{"formula": "WFe2ScN", "sg": "P4/mmm", "xc": "hybrid DFT (HSE06)", "computed electronic band gap [eV]": 0.00}
{"formula": "γ′-TiCo3", "case": "-1.5% (001) biaxial strain", "xc": "MACE-MPA-0 (machine-learned potential)", "energy difference ΔE with respect to the unstrained lattice [meV/atom]": 2.869, "mean in-plane normal stress in the tension-positive convention [GPa]": -2.820}
{"formula": "Cs2Li2SSe", "sg": "P4mm, no. 99", "xc": "PET-MAD-S 1.6 (machine-learned potential)", "cell volume per atom [A^3/atom]": 27.3}
{"formula": "tetragonal CHN", "xc": "rVV10", "computed electronic band gap [eV]": 6.32}
{"formula": "BaSrCaB2O6", "sg": "Cm, no. 8", "xc": "BLYP", "remark": "doubtful: it includes the strain energy of another functional's geometry", "E_f [eV atom⁻¹]": -3.02}
{"formula": "CrNb", "sg": "Pm-3m", "xc": "DFT (PBEsol)", "bulk modulus [GPa]": 222}
{"formula": "Lu6Al2O", "sg": "Fm-3m, no. 225", "xc": "DFT (PBEsol)", "bulk modulus [GPa]": 74}
{"formula": "WTiS2Se2", "sg": "R3m, no. 160", "xc": "r2SCAN+rVV10", "remark": "without LO-TO splitting", "highest phonon wavenumber at q = 0 (without LO–TO splitting) [cm-1]": 407}
{"formula": "CaMg2Ag2", "sg": "I4/mmm, no. 139", "case": "-1% (100) biaxial strain", "xc": "hybrid DFT (HSE06)", "remark": "doubtful: the k-mesh, or the interpolation on it, may be too coarse; without LO-TO splitting", "highest phonon wavenumber at q = 0 (without LO–TO splitting) [cm-1]": 263}
{"formula": "Pt2Ge", "sg": "P63/mmc, no. 194", "xc": "hybrid DFT (HSE06)", "E_f [eV atom⁻¹]": -0.38}
{"formula": "CaRuSn", "sg": "P4/nmm, no. 129", "xc": "DFT (PBEsol)", "bulk modulus [GPa]": 60}
{"formula": "cinnabar CdTe", "sg": "P3121", "case": "+1.2% biaxial strain in the (10-10) plane", "xc": "PET-MAD-S 1.6 (machine-learned potential)", "energy difference ΔE with respect to the unstrained lattice [meV/atom]": 1.964, "mean in-plane normal stress in the tension-positive convention [GPa]": 0.819}
{"formula": "ZrTe", "sg": "P4/nmm, no. 129", "case": "+1.2% (001) biaxial strain", "xc": "r2SCAN+D3(BJ)", "a [Å]": 3.821, "unit-cell parameter c [Å]": 6.970, "calculated density [g/cm^3]": 7.140, "mean nearest-neighbour distance [Å]": 2.953, "shortest Zr nearest-neighbour distance [Å]": 2.953, "longest Zr–neighbour distance in the first coordination sphere [Å]": 3.264}
{"formula": "In3Al3Sb5As", "sg": "P3m1, no. 156", "xc": "PET-OMAD-S (machine-learned potential)", "lowest zone-center optical phonon frequency (negative if imaginary) [cm-1]": 24.30, "κl,avg (300 K) [W/m·K]": 6.929, "phonon thermal conductivity perpendicular to the c-axis at 300 K [W/m·K]": 8.062, "κL along the c axis at 300 K [W/m·K]": 4.662, "isotopically pure lattice thermal conductivity κ_pure at 300 K, averaged over x, y and z [W/m·K]": 6.978}
{"formula": "Ba2SrNa", "sg": "Cmmm, no. 65", "case": "in the unit cell of Ba2SrCa", "xc": "DFT (r2SCAN)", "mean nearest-neighbour distance [Å]": 4.071, "⟨dNN⟩ (Na site, 14-fold coordination) [Å]": 4.381}
{"formula": "KYIn2I3Cl3", "sg": "P1, no. 1", "xc": "PET-OMAD-S (machine-learned potential)", "E_f [eV atom⁻¹]": -1.41}